Simulation summary

r²SCAN gives orthorhombic Zn2Ag2La3Si4 (Immm) an average volume per atom of 21.3 Å^3/atom.